DFT results

a shorted capacitor of polar (Pca21) HfO2 (001) between Ti-ended TiN(111) electrodes, 8 cation planes thick, rock-salt TiN strained to fit the film, abrupt single-domain model, polarization counted from cubic fluorite, with 1/2 O removed and 1/2 F added for each outermost cation at its top interface, polarized away from the top interface / PBEsol on r2SCAN+rVV10 geometries (remark: not checked against measurements) / top-interface n-type SBH change from its stoichiometric value 0.18 eV
amorphous InGaO_x (In/Ga = 1/1), O atom (bonded to 3 Ga at 1.82 to 1.97 Å), defect-free, quenched sample 5 / HSE06 on r2SCAN geometries (remark: such values missed their lab check; a learned potential made the glass) / ¹⁷O quadrupolar coupling constant C_Q 4.82 MHz
Ga on Si's site near the interface of Si3N4 on the polar faces of GaN, 2.8 Å into the amorphous Si3N4 from interface 2, the N face, (000-1), of GaN against Si3N4, at a site bonded to 4 N / TASK (remark: one site in one model; the glass itself may hold the carrier; the same calculation in HSE06 missed its lab check) / defect transition level (0/-1) above EV of GaN 0.51 eV
stepped Au(100) surface with a single Pd adatom at a close-packed step / r2SCAN+rVV10 (remark: this method missed its lab check on barriers) / upper-terrace diffusion barrier (hopping) 0.917 eV / diffusion barrier for hopping along the lower step edge 0.514 eV / step-edge crossing barrier for a downward hop, referenced to the adatom at the upper edge 1.174 eV / saddle-point energy for hopping down the step relative to the terrace-diffusion saddle point 0.211 eV / exchange barrier for interlayer transport down the step, measured from the upper-edge site 0.483 eV / Ehrlich-Schwoebel (ES) barrier, exchange mechanism, as descent saddle minus terrace saddle -0.479 eV